Calculated properties

hydroxylated α-Al2O3(0001) surface with 15.3 bridging OH groups per nm², band of the O-H stretch of weakly hydrogen-bonded OH bonded to two Al (one mode per cell) at the reacting site after the step O-MoCl4* + H2O → O-MoCl3(OH)* + HCl (earlier: MoCl5 binds at O-H and loses Cl as HCl), slab model with a cell area of 1.4 nm²
functional: r²SCAN+rVV10
remark: not checked against measurements; the product may have lower forms
infrared intensity (per cell, field normal to the surface): 64 km/mol